crystal  symmetry  case  functional  result
Mn2CoGe  F-43m  -  PBEsol+DMFT  largest lasting magnetic moment of any d shell in the paramagnetic regime 3.315 μ_B; largest equal-time local magnetic moment of any d shell 3.520 μ_B
FePt2Ga(100)  #139  thickness t = 7.8 Å  PBEsol+DMFT  largest lasting magnetic moment of any d shell in the paramagnetic regime 2.853 μ_B; largest equal-time local magnetic moment of any d shell 2.958 μ_B
YHfCo4  #216  neutral antisite Hf on the Y sublattice (HfY), 24 atoms per supercell  PBEsol+DMFT  largest lasting magnetic moment of any d shell in the paramagnetic regime 0.353 μ_B; largest equal-time local magnetic moment of any d shell 1.507 μ_B
LaRuRhSiP  #5  -  PBEsol+DMFT  largest lasting magnetic moment of any d shell in the paramagnetic regime 0.055 μ_B; largest equal-time local magnetic moment of any d shell 1.449 μ_B; ratio of the quasiparticle effective mass to the band mass 1.060
HfTaFe4  F-43m  Zn substituting for Fe, 1 in 16  PBEsol+DMFT  largest lasting magnetic moment of any d shell in the paramagnetic regime 0.924 μ_B; largest equal-time local magnetic moment of any d shell 2.011 μ_B
Fe4CoGe2  R-3m  Al substituting for Fe (next to 3 Co, 7 Fe and 4 Ge), 1 in 16  PBEsol+DMFT  largest lasting magnetic moment of any d shell in the paramagnetic regime 2.194 μ_B; largest equal-time local magnetic moment of any d shell 2.516 μ_B
Y2FeC4  #72  -  PBEsol+DMFT  largest lasting magnetic moment of any d shell in the paramagnetic regime 0.071 μ_B; largest equal-time local magnetic moment of any d shell 1.722 μ_B
SrRhCoAs2(100)  #119  thickness t = 3.9 Å  PBEsol+DMFT  largest lasting magnetic moment of any d shell in the paramagnetic regime 0.701 μ_B; largest equal-time local magnetic moment of any d shell 1.501 μ_B; ratio of the quasiparticle effective mass to the band mass 1.654
LaV6Sn6  #191  Ge replacing Sn (Ge_Sn) (site 1 of 3), substitution level 1/18  PBEsol+DMFT  largest lasting magnetic moment of any d shell in the paramagnetic regime 0.361 μ_B; largest equal-time local magnetic moment of any d shell 1.982 μ_B
NiBiSe  -  (001) surface slab, with a thickness of about 9 Å  PBEsol+DMFT  largest lasting magnetic moment of any d shell in the paramagnetic regime 0.214 μ_B; largest equal-time local magnetic moment of any d shell 1.010 μ_B; ratio of the quasiparticle effective mass to the band mass 1.369
La3Pt2Pd2Ge4  Immm  neutral La vacancy (14-fold site), 33-atom cell  PBEsol+DMFT  largest lasting magnetic moment of any d shell in the paramagnetic regime 0.019 μ_B; largest equal-time local magnetic moment of any d shell 0.749 μ_B
ferrous pyrophosphate (Fe2P2O7)  -  (010) surface slab, thickness ≈ 12 Å, Co substituted for the outermost Fe  PBEsol+DMFT  largest lasting magnetic moment of any d shell in the paramagnetic regime 3.864 μ_B; largest equal-time local magnetic moment of any d shell 3.882 μ_B
Sc2MoGa5  #107  -  PBEsol+DMFT  largest lasting magnetic moment of any d shell in the paramagnetic regime 0.100 μ_B; largest equal-time local magnetic moment of any d shell 1.769 μ_B; ratio of the quasiparticle effective mass to the band mass 1.042
Fe5Co4Ni  #83  -  PBEsol+DMFT  largest lasting magnetic moment of any d shell in the paramagnetic regime 2.298 μ_B; largest equal-time local magnetic moment of any d shell 2.605 μ_B
GdFeC2(010)  #38  thickness t = 13.5 Å  PBEsol+DMFT  largest lasting magnetic moment of any d shell in the paramagnetic regime 1.899 μ_B; largest equal-time local magnetic moment of any d shell 2.328 μ_B
CoPt2Al  #123  -  PBEsol+DMFT  largest lasting magnetic moment of any d shell in the paramagnetic regime 1.383 μ_B; largest equal-time local magnetic moment of any d shell 1.777 μ_B